At the DFT (r2SCAN) level, ScVRe intermetallic [Imma] (no spin) shows a formation energy of -0.21 eV/atom.
According to r2SCAN+U+rVV10, Mn(AsF₆)F₂ [Imm2] has a formation energy of -2.38 eV/atom.